Simulation summary

At the DFT (PBE) level, a (001) surface slab of Ta3N5 (tritantalum pentanitride) (thickness ~10 Å, Sb replacing the outermost Ta atoms) shows an ionization energy of 5.0 eV.